Simulation summary

crystal & symmetry & case & functional & remark & energy of substitution [eV] \\
\hline
cubic Nb$_{3}$Al$_{2}$C & #213 & Ga incorporated on the Al sublattice (GaAl), 1 in every 8 substituted & HSE06 & doubtful: it includes the strain energy of another functional's geometry & 0.04 \\